Computed values

1. CaNi8 (space group I4/mmm), point defect O_i^0, periodic cell with 27 atoms: DFT-r2SCAN greatest distance moved by any host atom 0.291 Å
2. Al3As2Sb (10-10) (space group P63mc), film 3.6 angstroms in thickness: HSE12s electron affinity (EA) 3.07 eV
3. InSb (space group Cmcm), point defect Ga_In (site 1 of 2), 8.33% Ga substitution: DFT-HSE06 (remark: doubtful: the k-mesh, or the interpolation on it, may be too coarse) N(E) within ~0.4 eV of E_F 0.312 states/eV per atom
4. ordered SnPtS3.5Te0.5 (space group Cm), point defect V_S^0 (site 5 of 5), relative to the pure elements, supercell of 24 atoms: DFT (LDA) (remark: doubtful: it includes the strain energy of another functional's geometry) E_form 2.30 eV